Computed values

PBEsol+D3(BJ) gives AgNaSe in P4/nmm, no. 129 (1:1 superlattice) (remark: doubtful: the gap is so narrow that the bands may be inverted) a conduction-band effective mass of 0.06 m_e.

PBE gives ordered Zn0.5Cd0.5Te in P3m1, no. 156 (1:1 superlattice) a conduction-band effective mass of 0.06 m_e.

PBE predicts that NaSbSe2 in Pmmn, no. 59 (remark: doubtful: the gap is so narrow that the bands may be inverted) has a conduction-band effective mass of 0.06 m_e.

PBEsol gives CdPb3S2Se2 in R3m, no. 160 (2:2 superlattice) a conduction-band effective mass of 0.14 m_e.

PBE gives AlGaN2 in P-3m1 (2 + 2 superlattice) a conduction-band effective mass of 0.25 m_e.

PBEsol gives IIn in Cmcm, no. 63 a conduction-band effective mass of 0.19 m_e.

PBE+D3(BJ) predicts that ordered Zn0.5Cd0.5Se0.5Te0.5 in Pmm2, no. 25 (3:3 superlattice) has a conduction-band effective mass of 0.06 m_e.

PBE+D3(BJ) gives Cd4S2TeSe in P-4m2 (1 + 1 superlattice) a conduction-band effective mass of 0.08 m_e.

PBE predicts that ordered SrSe0.5S0.5 in P4/mmm, no. 123 (1:1 superlattice) (remark: doubtful) has a conduction-band effective mass of 0.40 m_e.

LDA gives ordered Al0.5Ga0.5P0.5As0.5 in Pmm2, no. 25 (3:3 superlattice) a conduction-band effective mass of 0.30 m_e.

PBEsol predicts that Sn4S2SeTe in Pm (remark: doubtful: the gap is so narrow that the bands may be inverted) has a conduction-band effective mass of 0.19 m_e.

LDA predicts that Zn2TeSe in P3m1 has a conduction-band effective mass of 0.09 m_e.

PBE predicts that CsCl-type BrRb in Pm-3m, no. 221 has a conduction-band effective mass of 0.33 m_e.

GLLB-SC gives ordered Mg0.5Cd0.25Zn0.25Se0.5S0.5 in C2/m, no. 12 (2:2 superlattice) a conduction-band effective mass of 0.31 m_e.

PBEsol gives Zn2SeS in P3m1 (4 + 4 superlattice) a conduction-band effective mass of 0.13 m_e.